{"formula": "gas-phase reaction MoOI4 → MoOI3 + I", "xc": "PBE0-D3(BJ)", "reactant Mo-I distance to the leaving group [Å]": 2.753, "Σ(Wiberg-Mayer bond orders) to the leaving ligand": 0.64, "relaxed force constant of the bond that breaks [N/m]": 109, "Bader charge of the leaving ligand in the reactant [e]": -0.17, "D_e (frozen fragment geometries) [kJ mol⁻¹]": 154}